Simulation summary

1. MgTiZn2 (space group No. 225): DFT (PBEsol) incompressibility 91 GPa
2. Cs2TaCl6 (space group No. 164): DFT (PBEsol) incompressibility 14 GPa
3. Cs2Ga2P2O (space group No. 12): r2SCAN meta-GGA incompressibility 34 GPa
4. MnAu2Ag6 (space group No. 12): SevenNet-l3i5 (machine-learned potential) incompressibility 102 GPa